| Compound | Space group | Case | Method | Remark | Carbon-13 contact hyperfine coupling [MHz] | ¹³C anisotropic hyperfine parameter b (A∥ = a + 2b) [MHz] | Site spin magnetisation (Voronoi-cell integration) [electrons] | Site-projected net spin of s character (PAW sphere) [electrons] | Spin-up minus spin-down p occupation in the atom's PAW sphere [electrons] |
|---|---|---|---|---|---|---|---|---|---|
| 3C-SiC | F-43m | vacancy of Si next to interstitial H, 3C polytype, charge 0, spin 3/2, about C3v symmetry, nucleus: C with 3 Si at 1.85 Å, with the most spin, mean of 3 alike | HSE06 | a state with opposed spins is lower; not HSE06's ground state | 33.4 | 21.4 | 0.737 | 0.027 | 0.364 |